Calculated properties

Within r²SCAN+rVV10, an inhibitor layer of butyltrihydroxysilane (bound by Si(nBu)(OH)3 → SiC4H11O3* + H*, opening a bond of the surface) on SiOCH model surface of methylated a-SiO2 (2.8 Si-CH3/nm², 1.4 OH/nm²) (cell footprint 1.45 nm²) (remark: this method missed its lab check on layers' densities and losses; one patch of a glass that a learned potential made; the slab may have a lower form) is found to have a reaction energy per added molecule (from 0 to 0.7 per nm²) of -1.63 eV, a reaction energy per added molecule (from 0.7 to 1.4 per nm²) of -1.92 eV, a reaction energy per added molecule (from 1.4 to 2.1 per nm²) of -1.58 eV and a reaction energy per added molecule (from 2.1 to 2.8 per nm²) of -1.50 eV.
An ordered monolayer of the phosphonic acid C12H11O3P (R-PO(OH)2 → RPO3H* + H*, R = biphenyl-4-yl, H* on a surface anion) on bare α-Al2O3(0001) was studied in optB88-vdW on rev-vdW-DF2 geometries (remark: not checked against measurements; a small difference, which magnifies errors; at one density or more, protons moved, so the layer isn't quite the equation's product; at one density or more, includes a rearrangement of the surface), where its reaction energy per added molecule (on going from 2.56 to 3.41 per nm², negative if favourable) equals -2.9 eV and its reaction energy per added molecule (on going from 3.41 to 5.11 per nm², negative if favourable) equals -4.4 eV.